DFT results

compound  space group  case  method  remark  result
Ba2MgAu4Si3  P-4m2  Al substituting for Si (4-fold site), 1 in 12  DFT-r2SCAN  -  cell parameter a 4.572 Å; c-axis length 10.54 Å; avg. dopant–NN distance (4 neighbors) 2.711 Å; ΔV/V (per-atom volumes) 0.543 %
TiSn2PtSe8  P1  neutral Se vacancy (site 3 of 8), 24-atom cell  DFT-HSE06  -  electronic DOS in a window of about ±0.4 eV centered on the Fermi energy 0.122 states/eV per atom
rhombohedral Au4InSb3O8  R-3m  -  DFT-r2SCAN  -  computed E_gap 0.65 eV
monoclinic Mg2Sn2GeO8 (1 0 0)  C2/m  15.0 Å film  vdW-DF3-opt1  -  computed E_gap 2.48 eV
Mg2B  C2/m  C substituting for B, 1 in 18  r²SCAN-L  -  electronic DOS in a window of about ±0.4 eV centered on the Fermi energy 0.298 states/eV per atom
Tl2MnGeCl6  R-3  -  vdW-DF2  not the ground state  largest local magnetic moment (spin contribution) 4.363 μB
monoclinic Mo2Ru3Ni  Cm  -  DFT-r2SCAN  -  cell parameter a 4.714 Å; cell parameter along the b axis 2.720 Å; c-axis length 12.89 Å; mass per unit volume 11.13 g/cm³; average distance from each atom to its closest neighbor 2.631 Å; Ni–neighbour distance averaged over the 12 closest atoms 2.655 Å
orthorhombic TiAuAlGa  Pmmm  -  PET-MAD-S 1.6 (machine-learned potential)  -  mixing energy relative to TiAuAl2 and TiAuGa2 in the P4/mmm structure 0.013 meV atom⁻¹
tetragonal TiMoC  I41md  -  optB86b-vdW  -  electronic DOS in a window of about ±0.4 eV centered on the Fermi energy 0.667 states/eV per atom
rhombohedral Lu3ScO6  R-3  -  DD-r²SCANH  -  computed width of the largest electronic gap close to E_F 6.831 eV; computed E_LUMO − E_HOMO 6.831 eV
trigonal HgBi2 (10-10)  P-3m1  15.6 Å film  DFT-PBEsol  -  E_surf 0.45 J/m2
triclinic In2Al4N3P3  P1  Sn replacing In (site 1 of 2), 1 in 4  PET-OMAD-S (machine-learned potential)  -  substitution energy E_sub 0.16 eV